Crystal, Symmetry, System, Theory, Remark, Result
Ca4As2HI, R-3m, -, r2SCAN+SOC, -, hole effective mass (harmonic mean over directions) 0.796 m0
rhombohedral Pd-Ni compound PdNi, R-3m, -, PBEsol+DMFT, -, highest long-lived on-site d-electron moment in the paramagnetic (PM) phase 0.749 Bohr magnetons; largest instantaneous d-shell magnetic moment 1.054 Bohr magnetons; quasiparticle mass renormalization 3.215
monoclinic Ag2CuSiSSe3, Cm, at the lattice parameters of Ag2CdSiSSe3, r²SCAN, -, computed VBM–CBM gap 0.00 eV
ZrOHI, R-3m, at 4 GPa, r2SCAN+D3(BJ), -, V/N 14.9 Å³/atom
monoclinic Sb2SSe2, C2/m, -, MS1, doubtful: it includes the strain energy of another functional's geometry, heat of formation -0.18 eV/atom
PtTeI2, P21/m, -, rev-vdW-DF2, -, computed VBM–CBM gap 0.46 eV
tetragonal Mg5Se2Te3, I-4m2, [001] axis strained uniaxially by -0.8%, r²SCAN, -, "wavenumber of the lowest-lying optical phonon at the Brillouin zone centre (negative if imaginary) 42.71 cm^-1; relative permittivity εr (electronic contribution, averaged over directions) 4.742; directionally averaged long-wavelength refractive index 2.178; Δn (ne − no) 0.001"
rhombohedral La2VNiO6 (lanthanum vanadium nickel oxide), R-3, -, GGA-PBEsol, not the ground state, DOS within ~0.2 eV of EF 0.563 states/eV per atom; spin polarization around the Fermi energy 46.85 %; arithmetic mean of the Voigt and Reuss shear moduli 55.59 GPa; Hill Young's modulus EH 151.2 GPa; single-crystal elastic constant C11 268.7 GPa; single-crystal elastic constant C12 153.8 GPa